Computed values

NbBi2CaO8 (Cmmm) by DFT (r2SCAN) → electron occupation of the 2p subshell per oxygen atom 5.0, occupied O 2p band center relative to the Fermi level -3.45 eV
C20H20Br4I2N4 (P-1) by r2SCAN+rVV10 → electron occupation of the 2p subshell per carbon atom 2.7, carbon 2p band centre (filled states only, valence band top at zero) -5.50 eV, electron occupation of the 1s subshell per hydrogen atom 0.7, hydrogen 1s band centre (filled states only, valence band top at zero) -5.90 eV, electron occupation of the 2p subshell per nitrogen atom 3.3, nitrogen 2p band centre (filled states only, valence band top at zero) -4.51 eV
NbScRa2O6 (Fm-3m) by DFT (r2SCAN) → energy separation between the two highest valence bands 0.00 eV
Au5Cu2Pd4 (C2/m) by DFT (r2SCAN) → DOS at the Fermi level (SOC included) 0.42 per eV per atom
Pt2Ru3V3 (Pmmm) by DFT (r2SCAN) → logarithmic volume derivative of the magnetic moment 7.73, bulk modulus 254 GPa
NpCs2Se3 (C2/m) by r2SCAN+rVV10 → spacing between the uppermost valence band and the next one of like spin 0.02 eV
CePb2LiS4 (P2/m) by DFT (r2SCAN) → energy above the convex hull 49 meV atom⁻¹, cohesive energy (E_coh) 4.20 eV per atom, volumetric mass density 5.76 g/cm³
K2NF7 (P-1) by DFT (r2SCAN) → shortest N–F distance 1.38 Å, F–F nearest-neighbor distance 1.95 Å, shortest K–F distance 2.69 Å
Zn16AuSc2 (R3m) by DFT (r2SCAN) → ε_1 at 633 nm 2.0, imaginary relative permittivity (2nk) at 633 nm 23
Ga2Zn5Sr5 (C2/m) by DFT (r2SCAN) → average QTAIM atomic volume of Sr 22.2 Å^3, average QTAIM atomic volume of Zn 34.1 Å^3, average QTAIM atomic volume of Ga 29.5 Å^3
C14H10N2O4PtS4 (P-1) by r2SCAN+rVV10 → elastic stiffness C44 17.1 GPa, elastic stiffness C55 33.6 GPa, elastic stiffness C66 14.2 GPa, elastic stiffness C14 14.2 GPa, elastic stiffness C15 -22.1 GPa, elastic stiffness C16 -1.3 GPa
Ru4Am3BiO14 (R-3m) by DFT (r2SCAN) → maximum ρλ over the transport axes 68.6 ×10⁻¹⁶ Ω m², current spin polarization 96 %
RuFeMg2P2 (Ibam) by DFT (r2SCAN) → Fe 3d partial density of states at the Fermi level per eV per Fe atom 0.85, Ru 4d partial density of states at the Fermi level per eV per Ru atom 0.74, P 3p partial density of states at the Fermi level per eV per P atom 0.27
InPdZr6 (I4/mmm) by DFT (r2SCAN) → reflectance at 450 nm 51 %, reflectance at 550 nm 63 %, reflectance at 633 nm 63 %, reflectance at 650 nm 63 %
Rh2Sb (Pnma) by DFT (r2SCAN) → interband contribution to ε_2 at 0.5 eV 45, interband contribution to ε_2 at 0.75 eV 38, interband contribution to ε_2 at 1 eV 42, interband contribution to ε_2 at 1.25 eV 42, interband contribution to ε_2 at 1.5 eV 30, interband contribution to ε_2 at 2 eV 22
CuAu-ordered Ga2AsP by hybrid DFT (HSE06) → theoretical min. direct gap 1.96 eV, theoretical E_g (with SOC) 1.81 eV [expt.: GaP0.5As0.5 (alloy, F-43m): smallest direct gap = 2.04 eV (polycrystal, 1e+17 carriers per cm³, 300 K, electroreflectance), band gap = 2.05 eV]
BaCoPuO5 (C2/c) by r2SCAN+U → m*_DOS (electrons) 3.5 m_e, N_c at 300 K 1.7e+20 per cm³, energy separation to the next conduction band of the same spin 0.07 eV, ΔE from CBM to opposite-spin CBM 0.69 eV, hole effective mass 8.2 m_e, hole DOS effective mass 7.6 m_e
GdHS (P-6m2) by DFT (r2SCAN) → energy above the convex hull 0.0 meV atom⁻¹, cohesive energy (E_coh) 4.84 eV per atom, volumetric mass density 6.71 g/cm³
Ga3Ir4MnY2 (P-4m2) by DFT (r2SCAN) → elastic stiffness C11 210 GPa, elastic stiffness C12 95.4 GPa, elastic stiffness C13 137 GPa, elastic stiffness C33 203 GPa, elastic stiffness C44 23.3 GPa, elastic stiffness C66 47.3 GPa
ScCu3 (R-3m) by DFT (r2SCAN) → reflectance at 450 nm 44 %, reflectance at 550 nm 58 %, reflectance at 633 nm 61 %, reflectance at 650 nm 61 %
Zr2MgGe2 (P4/mbm) by DFT (r2SCAN) → D(E_F) 0.38 per eV per atom
CaH2Cl6 (C2/c) by r2SCAN+rVV10 → main component V_zz of the EFG tensor at Ca -1.66 ×10²¹ V/m², asymmetry parameter of the electric field gradient at Ca 0.41, magnitude of the Ca quadrupole coupling constant 1.64 MHz, highest pure quadrupole resonance frequency of calcium 0.345 MHz, main component V_zz of the EFG tensor at H 1.98 ×10²¹ V/m², asymmetry parameter of the electric field gradient at H 0.03
Rh2SbAs (Pmn21) by DFT (r2SCAN) → average QTAIM atomic volume of Rh 16.5 Å^3, average QTAIM atomic volume of Sb 18.9 Å^3, average QTAIM atomic volume of As 16.5 Å^3
V3C (Pmmn) by DFT (r2SCAN) → V 3d partial density of states at the Fermi level per eV per V atom 0.68, C 2p partial density of states at the Fermi level per eV per C atom 0.054